{"compound": "Mg2SeTe", "space_group": "P4/mmm", "system": "(110) surface, 11.4 Å film", "method": "HSE06", "surface energy [J/m2]": 0.18}
{"compound": "rubidium tetrabromoaurate(III) (RbAuBr4)", "space_group": "P2_1/c", "system": "(001) face, 8.7 Å slab", "method": "HSE06", "surface energy [J/m2]": 0.05}
{"compound": "CaMgGa2Al", "space_group": "I-4m2", "system": "(100) face, 4.2 Å slab", "method": "PET-OMat-S (machine-learned potential)", "surface energy [J/m2]": 0.77}
{"compound": "CaInAs", "space_group": "P4/nmm", "system": "(110) surface, 11.7 Å film", "method": "PBEsol", "surface energy [J/m2]": 0.45}
{"compound": "FeCoSi", "space_group": "Pnma", "system": "(010) face, 5.6 Å slab", "method": "HISS", "remark": "doubtful: it includes the strain energy of another functional's geometry", "surface energy [J/m2]": 1.02}
{"compound": "In3Al2N2P3", "space_group": "Imm2", "system": "(100) face, 3.8 Å slab", "method": "HSE06", "surface energy [J/m2]": 0.62}
{"compound": "Hg2Zn3Se4Te", "space_group": "Imm2", "system": "(010) face, 6.3 Å slab", "method": "GAM", "remark": "doubtful: it includes the strain energy of another functional's geometry", "surface energy [J/m2]": 0.21}
{"compound": "Y5RuIr4", "space_group": "P4/mmm", "system": "(110) face, 9.6 Å slab", "method": "r2SCAN+SOC", "remark": "doubtful: it includes the strain energy of another functional's geometry", "surface energy [J/m2]": 1.58}
{"compound": "Ir3Pt", "space_group": "R-3m", "system": "(11-20) face, 8.2 Å slab", "method": "LDA", "remark": "doubtful: it includes the strain energy of another functional's geometry", "surface energy [J/m2]": 3.67}
{"compound": "ThCr2Si2-type NdCo2P2", "system": "(100) face, 7.6 Å slab", "method": "PBEsol", "surface energy [J/m2]": 1.54}
{"compound": "LaAgOSe", "space_group": "P4/nmm", "system": "(100) surface, 6.1 Å film", "method": "LDA", "remark": "doubtful: it includes the strain energy of another functional's geometry", "surface energy [J/m2]": 1.01}
{"compound": "La4Sc", "space_group": "I4/mmm", "system": "(110) surface, 5.1 Å film", "method": "HSE06", "remark": "doubtful: it includes the strain energy of another functional's geometry", "surface energy [J/m2]": 0.74}
{"compound": "Pd4As", "space_group": "P-42_1c", "system": "(001) face, 5.7 Å slab", "method": "HSEsol", "remark": "doubtful: it includes the strain energy of another functional's geometry", "surface energy [J/m2]": 1.65}
{"compound": "Rb2ZrCl4Br2", "space_group": "I4/m", "system": "(101) face, 11.9 Å slab", "method": "LDA", "remark": "doubtful: it includes the strain energy of another functional's geometry", "surface energy [J/m2]": 0.15}
{"compound": "Pt2AuAg8", "space_group": "C2/m", "system": "(100) face, 21.0 Å slab", "method": "EAM (force field)", "surface energy [J/m2]": 1.98}
{"compound": "Ru5GeSi4", "space_group": "P4/mmm", "system": "(110) surface, 4.1 Å film", "method": "AM05", "remark": "doubtful: it includes the strain energy of another functional's geometry", "surface energy [J/m2]": 2.18}
{"compound": "radium oxide (RaO)", "space_group": "P6_3/mmc", "system": "(11-20) face, 11.6 Å slab", "method": "HSE06", "surface energy [J/m2]": 0.46}
{"compound": "Ta3Zn2N", "space_group": "P4_132", "system": "(001) face, 3.5 Å slab", "method": "r2SCAN", "surface energy [J/m2]": 2.86}
{"compound": "CaB2C2", "space_group": "I4/mcm", "system": "(100) face, 5.3 Å slab", "method": "r2SCAN", "surface energy [J/m2]": 2.43}
{"compound": "Au5Zn4Al", "space_group": "P4/mmm", "system": "(110) face, 6.7 Å slab", "method": "HISS", "remark": "doubtful: it includes the strain energy of another functional's geometry", "surface energy [J/m2]": 0.84}
{"compound": "Ta4Co5", "space_group": "I4/mmm", "system": "(100) face, 8.0 Å slab", "method": "SevenNet-0 (machine-learned potential)", "surface energy [J/m2]": 2.90}
{"compound": "BaPt4Al4", "space_group": "I4/m", "system": "(100) face, 8.7 Å slab", "method": "PBEsol", "surface energy [J/m2]": 1.31}
{"compound": "Ca2Ni", "space_group": "Pnma", "system": "(010) face, 5.9 Å slab", "method": "HSE12s", "remark": "doubtful: it includes the strain energy of another functional's geometry", "surface energy [J/m2]": 0.63}
{"compound": "V10Mn", "space_group": "C2/m", "system": "(100) face, 13.7 Å slab", "method": "LDA", "remark": "doubtful: it includes the strain energy of another functional's geometry", "surface energy [J/m2]": 3.11}
{"compound": "Ba5Ca", "space_group": "Amm2", "system": "(010) face, 4.3 Å slab", "method": "PET-OMAD-S (machine-learned potential)", "remark": "doubtful: the cells may differ in a second way, such as a distortion that only some of them made, so their differences needn't come from the stated change", "surface energy [J/m2]": 0.30}
{"compound": "OII-hafnium(IV) oxide", "system": "(010) face, 6.6 Å slab", "method": "HSE06", "surface energy [J/m2]": 0.70}
{"compound": "TaVWSi6", "space_group": "Fmm2", "system": "(010) face, 11.9 Å slab", "method": "PET-OMAD-S (machine-learned potential)", "surface energy [J/m2]": 2.23}
{"compound": "PdPt3Ge2", "space_group": "Pmc2_1", "system": "(010) face, 15.2 Å slab", "method": "r2SCAN+SOC", "remark": "doubtful: it includes the strain energy of another functional's geometry", "surface energy [J/m2]": 1.22}
{"compound": "Zr2TiNb2N5", "space_group": "I4mm", "system": "(110) face, 4.4 Å slab", "method": "SevenNet-0 (machine-learned potential)", "surface energy [J/m2]": 1.08}
{"compound": "CsVS3", "space_group": "P-1", "system": "(100) face, 10.3 Å slab", "method": "PBEsol", "surface energy [J/m2]": 0.22}
{"compound": "Mg2Zn3STe4", "space_group": "R3m", "system": "(11-20) face, 4.3 Å slab", "method": "LDA", "surface energy [J/m2]": 0.44}
{"compound": "ordered WGe0.5Si1.5", "space_group": "P2_1/m", "system": "(100) face, 9.1 Å slab", "method": "PET-OMAD-S (machine-learned potential)", "surface energy [J/m2]": 2.42}